Calculated properties

HSE06 hybrid DFT predicts that Sn on In's site near the interface of amorphous HfO2 on amorphous In2O3 (3.0 Å into the amorphous In2O3 from interface 1) (remark: one site in one model; a metastable level; the glass itself may hold the carrier; includes a wider rearrangement of the stack; this method missed its lab check) has a +3/+2 trap level above the valence band edge of amorphous In2O3 of 2.01 eV and a +2/+1 trap level above the valence band edge of amorphous In2O3 of 0.37 eV.